Simulation summary

With HSE06 hybrid DFT, we obtain for the point defect Cᵢ in monoclinic HfO₂ (P2₁/c, monoclinic) (total spin moment of 1 μB in the +1 charge state and 0 μB in the 0 charge state) (remark: such values missed their lab check) a reorganization energy in charge state +1, from the optimized geometry of charge state 0 of 1.49 eV, a S (q = +1, from the q = 0 geometry) of 37, an energy of the effective phonon mode at charge +1, 1D configuration coordinate for the +1/0 transition of 36 meV, a reorganization energy in charge state 0, from the optimized geometry of charge state +1 of 1.50 eV, a S (q = 0, from the q = +1 geometry) of 31 and an energy of the effective phonon mode at charge 0, 1D configuration coordinate for the +1/0 transition of 44 meV. Calculations on P on Si's site next to a vacancy of O in α-quartz SiO2 (P3221) (net spin 0 μB at charge +3 and 1 μB at charge +2, in a metastable form at charge +2) with HSE06 hybrid DFT (remark: it has rearranged away from the named sites; the pair isn't bound at some charges; an unsure charge correction; such values missed their lab check) yield a reorganization energy in charge state +3, from the optimized geometry of charge state +2 of 2.03 eV, a S (q = +3, from the q = +2 geometry) of 51, an energy of the effective phonon mode at charge +3, 1D configuration coordinate for the +3/+2 transition of 35 meV, a reorganization energy in charge state +2, from the optimized geometry of charge state +3 of 2.38 eV, a S (q = +2, from the q = +3 geometry) of 47 and an energy of the effective phonon mode at charge +2, 1D configuration coordinate for the +3/+2 transition of 46 meV. Calculations on the point defect Sr_Ga in GaN (total spin moment of 2 μB in the +1 charge state and 1 μB in the 0 charge state) with DD-r2SCAN (remark: such values missed their lab check) yield a reorganization energy in charge state +1, from the optimized geometry of charge state 0 of 0.59 eV, a S (q = +1, from the q = 0 geometry) of 18, an energy of the effective phonon mode at charge +1, 1D configuration coordinate for the +1/0 transition of 28 meV, a reorganization energy in charge state 0, from the optimized geometry of charge state +1 of 0.66 eV, a S (q = 0, from the q = +1 geometry) of 19 and an energy of the effective phonon mode at charge 0, 1D configuration coordinate for the +1/0 transition of 30 meV. Calculations on W on Ga's site in zinc-blende GaP (F-43m) (net spin 2 μB at charge +1 and 1 μB at charge 0) with DD-r2SCAN (remark: such values missed their lab check) yield a reorganization energy in charge state +1, from the optimized geometry of charge state 0 of 0.09 eV, a S (q = +1, from the q = 0 geometry) of 3.3, an energy of the effective phonon mode at charge +1, 1D configuration coordinate for the +1/0 transition of 23 meV, a reorganization energy in charge state 0, from the optimized geometry of charge state +1 of 0.09 eV, a S (q = 0, from the q = +1 geometry) of 3.3 and an energy of the effective phonon mode at charge 0, 1D configuration coordinate for the +1/0 transition of 23 meV. With DD-r2SCAN, we obtain for Rh on Zr's site in monoclinic ZrO2 (P21/c) (net spin 1 μB at charge -4 and 0 μB at charge -5, in a metastable form at charge -5) (remark: one charge is never the lowest (negative U); it has rearranged away from the named sites; a lower electronic state was found; such values missed their lab check) a reorganization energy in charge state -4, from the optimized geometry of charge state -5 of 1.43 eV and a reorganization energy in charge state -5, from the optimized geometry of charge state -4 of 1.80 eV. Calculations on the point defect Pd_Si in zinc-blende Si₀.₅Ge₀.₅ (atomically ordered alloy, net magnetization 1 μB/cell (q = -1), 0 μB/cell (q = -2)) with HISS (remark: the spin is unsure; such values missed their lab check) yield a reorganization energy in charge state -1, from the optimized geometry of charge state -2 of 0.18 eV, a S (q = -1, from the q = -2 geometry) of 15, an energy of the effective phonon mode at charge -1, 1D configuration coordinate for the -1/-2 transition of 12 meV, a reorganization energy in charge state -2, from the optimized geometry of charge state -1 of 0.12 eV, a S (q = -2, from the q = -1 geometry) of 13 and an energy of the effective phonon mode at charge -2, 1D configuration coordinate for the -1/-2 transition of 9 meV. With r2SCAN meta-GGA, we obtain for Li on Zn's site next to a vacancy of In in InGaZnO4 (P2/m) (with its cations ordered, on the In site with 6 O neighbours at a mean 2.19 Å, net spin 2 μB at charge -2 and 1 μB at charge -3) (remark: one charge is never the lowest (negative U); the pair isn't bound at some charges; from an extrapolated curve; such values missed their lab check) a reorganization energy in charge state -2, from the optimized geometry of charge state -3 of 0.36 eV and a S (q = -2, from the q = -3 geometry) of 8.1. With HSE06 hybrid DFT, we obtain for Fe on Si's site in diamond cubic Si (Fd-3m) (net spin 4 μB at charge 0 and 5 μB at charge -1) (remark: the spin is unsure; such values missed their lab check) a reorganization energy in charge state 0, from the optimized geometry of charge state -1 of 0.08 eV, a S (q = 0, from the q = -1 geometry) of 3.9, an energy of the effective phonon mode at charge 0, 1D configuration coordinate for the 0/-1 transition of 20 meV, a reorganization energy in charge state -1, from the optimized geometry of charge state 0 of 0.09 eV, a S (q = -1, from the q = 0 geometry) of 4.4 and an energy of the effective phonon mode at charge -1, 1D configuration coordinate for the 0/-1 transition of 20 meV. Calculations on the point defect Pd_Al in alpha-Al₂O₃ (R-3c, rhombohedral) (total spin moment of 1 μB in the -2 charge state and 0 μB in the -3 charge state) with HSE06 hybrid DFT (remark: such values missed their lab check) yield a reorganization energy in charge state -2, from the optimized geometry of charge state -3 of 1.57 eV, a S (q = -2, from the q = -3 geometry) of 65, an energy of the effective phonon mode at charge -2, 1D configuration coordinate for the -2/-3 transition of 19 meV, a reorganization energy in charge state -3, from the optimized geometry of charge state -2 of 1.79 eV, a S (q = -3, from the q = -2 geometry) of 81 and an energy of the effective phonon mode at charge -3, 1D configuration coordinate for the -2/-3 transition of 18 meV. With r2SCAN meta-GGA, we obtain for the point defect Zn_La in hexagonal La₂O₃ (total spin moment of 3 μB in the +2 charge state and 2 μB in the +1 charge state) (remark: the same atoms are lower as another defect; the spin is unsure; one charge would lose its carrier to a band; such values missed their lab check) a reorganization energy in charge state +1, from the optimized geometry of charge state +2 of 0.71 eV. With r2SCAN meta-GGA, we obtain for the point defect Ta_Si in 4H-SiC (P6₃mc, hexagonal) (at a cubic (k) Si lattice site, total spin moment 1 μB in the 0 charge state and 2 μB in the -1 charge state) (remark: one charge would lose its carrier to a band; such values missed their lab check) a reorganization energy in charge state 0, from the optimized geometry of charge state -1 of 0.33 eV, a S (q = 0, from the q = -1 geometry) of 11, an energy of the effective phonon mode at charge 0, 1D configuration coordinate for the 0/-1 transition of 23 meV, a reorganization energy in charge state -1, from the optimized geometry of charge state 0 of 0.25 eV, a S (q = -1, from the q = 0 geometry) of 8.6 and an energy of the effective phonon mode at charge -1, 1D configuration coordinate for the 0/-1 transition of 21 meV. Calculations on Pt on Hf's site in HfZrO4 (Pc) (net spin 0 μB at charge 0 and 1 μB at charge -1) with HISS (remark: such values missed their lab check) yield a reorganization energy in charge state 0, from the optimized geometry of charge state -1 of 1.73 eV, a S (q = 0, from the q = -1 geometry) of 43, an energy of the effective phonon mode at charge 0, 1D configuration coordinate for the 0/-1 transition of 36 meV, a reorganization energy in charge state -1, from the optimized geometry of charge state 0 of 2.05 eV, a S (q = -1, from the q = 0 geometry) of 65 and an energy of the effective phonon mode at charge -1, 1D configuration coordinate for the 0/-1 transition of 29 meV. Calculations on a nearest-neighbor P_Si–Hᵢ pair in β-Si₃N₄ (P6₃/m, hexagonal) (total spin moment of 1 μB in the +1 charge state and 0 μB in the 0 charge state) with HSE06 hybrid DFT (remark: it has rearranged away from the named sites; one charge is never the lowest (negative U); such values missed their lab check) yield a reorganization energy in charge state +1, from the optimized geometry of charge state 0 of 1.11 eV, a S (q = +1, from the q = 0 geometry) of 18, an energy of the effective phonon mode at charge +1, 1D configuration coordinate for the +1/0 transition of 55 meV, a reorganization energy in charge state 0, from the optimized geometry of charge state +1 of 1.38 eV, a S (q = 0, from the q = +1 geometry) of 21 and an energy of the effective phonon mode at charge 0, 1D configuration coordinate for the +1/0 transition of 61 meV. Calculations on a vacancy of O in β-Ga2O3 (C2/m) (on the O site with 3 Ga neighbours at a mean 1.91 Å, net spin 0 μB at charge +2 and 1 μB at charge +1, in a metastable form at charge +2) with r2SCAN meta-GGA (remark: one charge is never the lowest (negative U); from an extrapolated curve; such values missed their lab check) yield a reorganization energy in charge state +1, from the optimized geometry of charge state +2 of 2.12 eV. With r2SCAN meta-GGA, we obtain for a nearest-neighbor v_O–Hᵢ pair in ZnO (spin state with total moment 0 μB for defect charge +3 and 1 μB for defect charge +2, metastable form of the defect at charge +3) (remark: one charge is never the lowest (negative U); the pair isn't bound at some charges; from an extrapolated curve; such values missed their lab check) a reorganization energy in charge state +2, from the optimized geometry of charge state +3 of 0.97 eV.